When CaSnO₂S (P4/mmm) is calculated with PBEsol (remark: doubtful), the density of states N(E) averaged over approximately EF ± 0.2 eV is 0.069 states/eV per atom.

When Pt3Se4S2 (R3) (-2% biaxial strain in the (0001) plane) is calculated with PBE+D3(BJ) (remark: doubtful), the density of states N(E) averaged over approximately EF ± 0.2 eV is 0.147 states/eV per atom.

When SnReSe₄ (P6̄m2) is calculated with r2SCAN+rVV10, the density of states N(E) averaged over approximately EF ± 0.2 eV is 0.429 states/eV per atom.

We ran PBEsol on MgSnP₂C₂ (Pmm2) and found that its density of states N(E) averaged over approximately EF ± 0.2 eV is 0.324 states/eV per atom.

We ran LDA on a nanosheet of PbGeCTe (+1% biaxial strain in its plane) and found that its density of states N(E) averaged over approximately EF ± 0.2 eV is 0.214 states/eV per atom, its E_strain is 3.608 meV per atom and its average in-plane stress (tensile positive) is 2.505 N/m.

As measured, unstrained Cu2MnSn (Heusler, Fm-3m) has an ordered moment of 4.1 μB (for Mn). When Cu₂MnSn (Cmcm) (-2.25% biaxial strain in the (100) plane) is calculated with PBEsol, the density of states N(E) averaged over approximately EF ± 0.2 eV is 0.498 states/eV per atom, the spin polarisation near the Fermi level is -21.30 %, the highest spin moment of any atom is 3.136 μ_B, the E_strain is 9.305 meV per atom and the average of the two in-plane principal stresses (tension taken as positive) is -4.264 GPa.

When 1T-tantalum diselenide is calculated with LDA, the density of states N(E) averaged over approximately EF ± 0.2 eV is 0.497 states/eV per atom and the average Fermi velocity is 5.613 10⁵ m/s.

Experiment gives MnGeN2 (Pna21) an ordered moment of 3.5 μB (for Mn, 298 K). We ran LDA on MnGeN2 (P3m1) (remark: not the ground state) and found that its density of states N(E) averaged over approximately EF ± 0.2 eV is 0.516 states/eV per atom, its average Fermi velocity is 2.388 10⁵ m/s, its spin polarisation near the Fermi level is -53.33 % and its highest spin moment of any atom is 2.016 μ_B.